First-principles data

MgCdHg2Se4 [I-42m] was studied in HSE06, where its cell volume per atom equals 28.5 A^3/atom.
Li4Be4AsP3 [Imm2, #44] was studied in HSE06, where its lowest q = 0 optical phonon frequency ν_opt (minus sign if imaginary) equals 101.0 cm-1.
MoPdNi4 [F-43m, #216] was studied in PET-OMat-S (machine-learned potential), where its B_0 equals 216 GPa.
Rb3K3OSe2 [Fmm2, #42] was studied in HSE06, where its cell volume per atom equals 32.1 A^3/atom.
Within WC, ZrAuAg2 [I-4m2, #119] is found to have an average DOS within approximately ±0.2 eV of the Fermi level of 0.670 states/eV per atom and a ⟨v_F⟩ of 4.135 10⁵ m/s.
Within LAK, BaNaMg2In2 [P-3m1, #164] is found to have a cell volume per atom of 31.9 A^3/atom.
Within TPSS, VTe2 [P-6m2, #187] (in the MoTe2 lattice) is found to have a magnetic moment of 0.33 μB/atom.
Within r2SCAN0, ScBiO4 [P2/c, #13] is found to have a computed minimum direct energy gap of 3.616 eV.
CaCdZn2S4 [Amm2, #38] (-1.5% [100] uniaxial strain) was studied in PET-MAD-S 1.6 (machine-learned potential), where its E_strained − E_unstrained equals 1.037 meV atom⁻¹ and its uniaxial stress (+ tensile, − compressive) equals -0.952 GPa.
Zr2Nb2Zn [I4/mmm, #139] was studied in BLYP, where its cell volume per atom equals 20.2 A^3/atom.
Within PBEsol, Cd3Hg2S4Te [Imm2] (at 2 GPa) is found to have a cell volume per atom of 25.8 A^3/atom.
In2PbBr6 [R3, #146] was studied in vdW-DF-C09, where its E_form equals -1.30 eV per atom.
Within LDA, Hf2Ir2BiSb [P-4m2, #115] is found to have a Θ_D (elastic) of 268.0 K.
Within PBEsol, KRb3Br3ClF4 [Amm2, #38] is found to have a B_0 of 21 GPa.
CaMgSn [P63mc, #186] was studied in PBEsol, where its B_0 equals 41 GPa.
HfVI6 [P-31m, #162] was studied in PET-OMat-S+D3(BJ) (machine-learned potential) (remark: not the ground state), where its C44 equals 3.05 GPa and its Poisson's ratio (Voigt–Reuss–Hill average) equals 0.238.